{"formula": "hexafluoroacetylacetone (enol) adsorbed on 4H-SiC(0001), with one OH on each top Si atom", "case": "coverage 1.02 per nm², intact", "xc": "r2SCAN+rVV10", "remark": "an idealized termination", "shortest nonbonded O···H distance between adsorbate O and surface H [Å]": 2.31}
{"formula": "SiPh(OMe)3 adsorbed on Si(100)-(2×1), with one H on each dimer atom", "case": "adsorbed as the whole molecule, 0.42 per square nanometre", "xc": "r2SCAN+rVV10", "shortest nonbonded O···H distance between adsorbate O and surface H [Å]": 2.55}